Calculated properties

clean molybdenum (110) surface, reaction [C4H10N]* + MoCl5 → Cl* + [C4H10N]MoCl4* at a full inhibitor layer of butylamine (bound by BuNH2 → C4H10N* + ½ H2; 5.9 per nm²), less one molecule per cell,, 1.54 nm² slab cell, gas phase at 10 Pa
functional: transition-state theory on optB88-vdW//r²SCAN+rVV10
remark: not checked against measurements; from a constrained structure, not a true saddle; the adsorbed precursor is ionized, so this holds only at about one per cell; the top may be a constrained point on the way into the layer; with estimated vibrations
Arrhenius activation energy of the reaction from the adsorbed state at 400 °C: 0.64 eV
log10 k_fwd (k_fwd in s⁻¹, adsorbed reactant) at 400 °C: 7.3

nickel monosilicide [Pnma], Ga_Si defect
functional: r²SCAN
relaxation volume in a 192-site supercell: 2.1 Å³
d_min(defect–Ni): 2.35 Å
off-center displacement of the Ga defect atom: 0.06 Å
Bader charge on the Ga point-defect atom: 0.44 e

YB4 [P4/mbm], r2SCAN structure
functional: GGA-PBEsol
ρ₀λ product along a (constant mean free path approximation): 41.7 ×10⁻¹⁶ Ω m²
product of bulk resistivity and electron mean free path for current along c, with constant mean free path: 20.0 ×10⁻¹⁶ Ω m²
ρλ product (constant mean free path, from the direction-averaged conductivity): 30.6 ×10⁻¹⁶ Ω m²

SiOCH, modeled as methylated amorphous SiO2 with 2.8 Si-CH3 and 1.4 OH per nm², reaction O-H* + SiMe2(nOct)(NMe2) → O-SiMe2(nOct)* + HNMe2 (SiMe2(nOct)(NMe2) = (dimethylamino)dimethyl(octyl)silane), 2.90 nm² supercell
functional: r²SCAN+rVV10
remark: one patch of a glass that a learned potential made; the slab may have a lower form
dTS(H–N) of the bond formed in the reaction: 1.03 Å
dTS(Si–O) of the bond formed in the reaction: 2.31 Å
dTS(O–H) of the bond cleaved in the reaction: 1.84 Å
dTS(Si–N) of the bond cleaved in the reaction: 1.91 Å
lower bound for the imaginary normal-mode frequency of the first-order saddle point: 65 1/cm
ZPE contribution to the energy of the transition state measured from the separated reactants: 0.17 eV

monoclinic hafnia [P21/c], Al_Hf-F_i pair, charge -1, spin 1/2, about C1 symmetry, nucleus: Al with 5 O at 1.83 to 2.13 Å, part of the defect, 3.58 Å from the atom with the most spin
functional: HSE
remark: this charge is never the stable one; the isotropic part lacks core polarization
smallest-magnitude principal component of A(²⁷Al): 0.47 MHz
intermediate-magnitude principal component of A(²⁷Al): -0.47 MHz
aluminum-27 A-tensor principal value with the largest magnitude: -0.51 MHz

free pair of neutral scandium and iodine atoms, for the lowest-energy unrestricted determinant found
functional: scalar-relativistic r²SCAN
mean-square total spin ⟨S²⟩ at a distance of 0.25 Å: 2.01
mean-square total spin ⟨S²⟩ at a distance of 0.3 Å: 1.01
mean-square total spin ⟨S²⟩ at a distance of 0.35 Å: 0.42
mean-square total spin ⟨S²⟩ at a distance of 0.4 Å: 2.01
mean-square total spin ⟨S²⟩ at a distance of 0.45 Å: 0.60
mean-square total spin ⟨S²⟩ at a distance of 0.5 Å: 0.00

a-InGaZnO4 (cooling rate 270 K/ps), O atom (bonded to 2 In and 1 Ga; 2.31 Å from the defect) at interstitial H (charge -1; as a hydroxyl; nearest metals Ga at 2.3 Å, Ga at 2.8 Å, In at 3.3 Å, In at 3.3 Å and In at 3.6 Å)
functional: LAK on r²SCAN geometries
remark: such values missed their lab check; a learned potential made the glass; metals trap two of the electrons, and in HSE06 such forms are almost never as stable as charge +1; the sign means little, as η is near 1
¹⁷O NMR quadrupolar coupling parameter C_Q: -4.14 MHz

adsorbate-free Ru(0001), O atom (in C6H5CoO; bonded to C, and to Ru of the surface) of reacted CoCp(CO)2 (split into C6H5CoO (on Ru) and CO (on Ru)), adsorbed at an areal density of 0.99/nm²
functional: r²SCAN ΔSCF on r²SCAN+rVV10 geometries
remark: its lab check passed, but had no case like this; other products may be lower
EB(O 1s) (EF = 0, calibrated to one experimental line): 530.88 eV